Calculated properties

compound; space group; case; theory; remark; result
C3Si; P3m1; +1.2% shear strain between [0001] and [1-100]; Tersoff (force field); -; "energy relative to the unstrained cell 0.797 meV/atom; shear stress 2.420 GPa"
In5As4Sb; I-4m2, #119; under +2.25% shear between [100] and [001]; GFN1-xTB (tight binding); -; "energy relative to the unstrained cell -6.080 meV/atom; shear stress 0.233 GPa"
ZrSSe; P3m1, #156; -2.4% axial strain in the [11-20] direction; PBE+D3(BJ); -; "energy relative to the unstrained cell 5.163 meV/atom; uniaxial stress, positive in tension -2.993 GPa"
Al2AgNi; R3m, #160; biaxial ε∥ = +1.5%, (0001) plane; PBEsol; doubtful; energy relative to the unstrained cell 4.122 meV/atom
TaIrTe4; -; sheet, -0.5% biaxial strain in its plane; r2SCAN; -; "energy relative to the unstrained cell 0.683 meV/atom; mean in-plane stress, positive in tension -0.497 N/m"
Nb5TaAs2P4; Imm2, #44; biaxial ε∥ = +1%, (001) plane; PBEsol; -; "energy relative to the unstrained cell 3.541 meV/atom; mean in-plane stress, positive in tension 3.635 GPa"
CuSn3O4; -; sheet, +6% uniaxial strain in its plane, at right angles to a shortest lattice vector, other dimensions held; MACE-MPA-0 (machine-learned potential); -; "energy relative to the unstrained cell 22.60 meV/atom; uniaxial stress, positive in tension 3.159 N/m"
2H-WSSe; -; under +3% shear between [1-100] and [11-20]; PBE+D3(BJ); -; "energy relative to the unstrained cell 4.763 meV/atom; shear stress 2.735 GPa"
AlGaCu2Se4; I-4, #82; +3% axial strain in the [100] direction; PET-OMAD-S (machine-learned potential); -; "energy relative to the unstrained cell 2.783 meV/atom; uniaxial stress, positive in tension 1.459 GPa"
NiCu; C2/m; +2.4% uniaxial strain along [010]; EAM (force field); -; "energy relative to the unstrained cell 3.535 meV/atom; uniaxial stress, positive in tension 3.869 GPa"
AlGa3P2As2; Cm, #8; +1.5% axial strain in the [001] direction; r2SCAN+D4; -; "energy relative to the unstrained cell 1.984 meV/atom; uniaxial stress, positive in tension 1.994 GPa"
Cu3Ni; R-3m, #166; biaxially strained by +1% in the (0001) plane, cell otherwise fixed; MEAM (force field); -; "energy relative to the unstrained cell 2.551 meV/atom; mean in-plane stress, positive in tension 3.430 GPa"